{"formula": "Ta2W", "sg": "#164", "case": "(11-20) surface, 9.1 Å thick film", "xc": "HISS", "electronic DOS in a window of about ±0.2 eV centered on the Fermi energy [states/eV per atom]": 0.754}
{"formula": "Sc2HfGe2", "sg": "#127", "case": "(100) surface, 7.1 Å thick film", "xc": "r²SCAN+SOC", "electronic DOS in a window of about ±0.2 eV centered on the Fermi energy [states/eV per atom]": 1.343}
{"formula": "TiNi2CuAl2", "sg": "Amm2", "case": "(010) surface, 8.5 Å film", "xc": "MVS", "electronic DOS in a window of about ±0.2 eV centered on the Fermi energy [states/eV per atom]": 0.613}
{"formula": "Nb2In5", "sg": "#127", "case": "(100) surface, 15.0 Å thick film", "xc": "rev-vdW-DF2", "electronic DOS in a window of about ±0.2 eV centered on the Fermi energy [states/eV per atom]": 0.689}